DFT results

According to DFT (r2SCAN), the tetragonal LiCaCd(BF₄)F₄ (312) surface (I4̄m2, No. 119) has a γ_surf of 0.51 J/m^2.
According to DFT (r2SCAN), the (0001) surface of Hf3CoIrCuInSb2 (P3m1) (no spin) (remark: may be polar) has a γ_surf of 1.79 J/m^2.
At the DFT (r2SCAN) level, the monoclinic Ta₁₉Pt₃Zn₈ (130) surface (Cm, No. 8) shows a γ_surf of 2.41 J/m^2.
At the DFT (r2SCAN) level, the (31-1) surface of Ca3CdO4 (C2/m) shows a γ_surf of 0.77 J/m^2.
At the DFT (r2SCAN) level, the trigonal AgPb₄V₃O₁₂ (112̄0) surface (P3̄, No. 147) shows a γ_surf of 0.41 J/m^2.
According to DFT (r2SCAN), the triclinic NaLa₇Ta₇IO₃₂ (010) surface (P1, No. 1) (remark: may be polar) has a γ_surf of 1.20 J/m^2.
At the r²SCAN+rVV10 level, the tetragonal beryllium telluride (210) surface (P4₂/mnm, No. 136) shows a γ_surf of 0.48 J/m^2.
At the DFT (r2SCAN) level, the hexagonal HfTiTaC₂N (101̄4) surface (P6₃mc, No. 186) shows a γ_surf of 2.74 J/m^2.
At the r²SCAN+rVV10 level, the orthorhombic La₃GeTe₂ (102) surface (Fddd, No. 70) shows a γ_surf of 0.83 J/m^2.
According to DFT (r2SCAN), the trigonal Zr₃₀BeIn₄CBi₁₈ (101̄1) surface (P31m, No. 157) has a γ_surf of 1.20 J/m^2.
According to DFT (PBEsol), the perovskite lanthanum rhodate (011) surface (remark: may be polar) has a γ_surf of 1.53 J/m^2.
According to DFT (PBEsol), the tetragonal MoGeSb (111) surface (P4/nmm, No. 129) has a γ_surf of 0.74 J/m^2.
At the DFT (r2SCAN) level, the rhombohedral Mo₃Se₄ (101̄1) surface (R3̄, No. 148) shows a γ_surf of 0.31 J/m^2.
According to DFT (r2SCAN), the monoclinic MgZnInIrTeO₈ (100) surface (P2₁, No. 4) has a γ_surf of 0.47 J/m^2.
At the r²SCAN+rVV10 level, the monoclinic Os₂As₂TeSe (001) surface (P2₁, No. 4) (remark: may be polar) shows a γ_surf of 1.41 J/m^2.
At the r²SCAN+U level, the orthorhombic Gd₂FeSbO₇ (101) surface (Imma, No. 74) shows a γ_surf of 1.44 J/m^2.
According to DFT (r2SCAN), the tetragonal Ca₃In₂N₃ (001) surface (I4/mmm, No. 139) has a γ_surf of 0.96 J/m^2.
According to r²SCAN+rVV10, the tetragonal In₂Sn₇Te₁₀ (001) surface (P4/mmm, No. 123) has a γ_surf of 0.27 J/m^2.
At the r²SCAN+rVV10 level, the zinc-blende indium antimonide (100) surface (F4̄3m, No. 216) shows a γ_surf of 0.67 J/m^2.
At the DFT (r2SCAN) level, the monoclinic BeGe₂₀Si₁₀N₄₀ (010) surface (Pm, No. 6) shows a γ_surf of 2.04 J/m^2.
At the DFT (r2SCAN) level, the rhombohedral Sc₃ZrC₂NHF (0001) surface (R3m, No. 160) shows a γ_surf of 0.28 J/m^2.
According to r²SCAN+rVV10, the trigonal InAl₃Te₆ (101̄3) surface (P3₂, No. 145) (remark: perhaps lowered by a distortion) has a γ_surf of 0.58 J/m^2.
At the DFT (r2SCAN) level, the monoclinic W₄Ni₅Pt₃ (100) surface (P2, No. 3) (NSP calculation) shows a γ_surf of 2.43 J/m^2.
At the DFT (r2SCAN) level, the hexagonal Y₅Sn₃ (112̄2) surface (P6₃/mcm, No. 193) shows a γ_surf of 1.06 J/m^2.
According to r²SCAN+rVV10, the orthorhombic Cu₂BeSiTe₄ (210) surface (Pmn2₁, No. 31) has a γ_surf of 0.49 J/m^2.
According to DFT (r2SCAN), the monoclinic Ga₉Ge₂SiBiAs₅ (910) surface (C2, No. 5) has a γ_surf of 0.58 J/m^2.
According to DFT-LDA, the tetragonal ZrNi₄Ge₂ (210) surface (P4₂/mnm, No. 136) (NSP calculation) has a γ_surf of 2.17 J/m^2.
At the DFT (r2SCAN) level, the cubic BaSrHfGeO₆ (100) surface (F4̄3m, No. 216) shows a γ_surf of 1.22 J/m^2.
At the r²SCAN+rVV10 level, the (031) surface of LiAlSiTe2Se2 (C2) shows a γ_surf of 0.54 J/m^2.
According to r²SCAN+rVV10, the rhombohedral Ca₃Pb₃Bi₆Te₁₆ (0001) surface (R3̄m, No. 166) has a γ_surf of 0.19 J/m^2.
At the DFT (r2SCAN) level, the tetragonal barium indate (100) surface (I4₁22, No. 98) shows a γ_surf of 0.87 J/m^2.
At the DFT (PBEsol) level, the tetragonal Cd₂ZnBeTe₄ (103) surface (I4̄, No. 82) shows a γ_surf of 0.47 J/m^2.